First-principles data

When CuSnF<sub>6</sub> (P-31c) is calculated with mBEEF (remark: doubtful: it includes the strain energy of another functional's geometry), the E<sub>f</sub> is -2.31 eV/atom.

We ran rev-vdW-DF2 on TaW<sub>3</sub>S<sub>7</sub>Te (P3m1) and found that its E<sub>f</sub> is -0.87 eV/atom.

When Co<sub>2</sub>Pt<sub>3</sub> (C2/m) is calculated with AM05 (remark: doubtful: it includes the strain energy of another functional's geometry), the E<sub>f</sub> is -0.05 eV/atom.

When Ti<sub>2</sub>Rh<sub>2</sub>CoCuAl<sub>2</sub> (P-4m2) is calculated with DFT (LDA), the E<sub>f</sub> is -0.72 eV/atom.

We ran PET-MAD-S 1.6 (machine-learned potential) on Y<sub>5</sub>ZrZn<sub>6</sub> (Immm) and found that its E<sub>f</sub> is -0.37 eV/atom.

When TaW<sub>2</sub>Mo<sub>3</sub>Co<sub>7</sub> (R3m) is calculated with DFT-r2SCAN, the E<sub>f</sub> is 0.05 eV/atom.

We ran DFT-r2SCAN on Sr<sub>2</sub>InBi<sub>5</sub> (I4/mmm) (started as I4/mmm) and found that its E<sub>f</sub> is -0.47 eV/atom.

When TaIr<sub>3</sub> (R-3m) is calculated with DFT-PBEsol, the E<sub>f</sub> is -0.68 eV/atom.